Computed values

With DFT-HSE06, we obtain for a vacancy on a four-coordinated site in the polar phase of HfO<sub>2</sub> for Δμ(O) = −4.15 eV a relaxation energy E<sub>rel</sub> of the first electron of 1.36 eV and an E<sub>b</sub> of 0.000 eV.